Within DFT-PBE, a (110)-oriented tetragonal Ba₂Te₃ surface (I4₁md, #109) (4.7 Å slab) is found to have a ⟨d_NN⟩ of 3.108 Å, a slab thickness between the outermost nuclei of 2.760 Å and a minimum nearest-neighbour distance of 2.797 Å.
Within DFT-PBE, the (11-20) surface of LiPt (P-6m2) (4.1 Å film) is found to have a ⟨d_NN⟩ of 2.654 Å, a slab thickness between the outermost nuclei of 3.269 Å and a minimum nearest-neighbour distance of 2.578 Å.
A sheet of 2H-WTe2 (P63/mmc) (3 layers) was studied in rVV10, where its ⟨d_NN⟩ equals 2.768 Å, its separation of the outermost nuclei along the surface normal equals 17.89 Å and its mean interlayer spacing ⟨d⟩ equals 7.117 Å.
Within DFT-PBEsol, a (110) surface slab of AlAs (aluminium arsenide) (roughly 8 Å in thickness, outermost As sites occupied by Sb) is found to have a ⟨d_NN⟩ of 2.481 Å, a separation of the outermost nuclei along the surface normal of 7.087 Å and a d_NN between a substituted site and the rest of the film of 2.591 Å.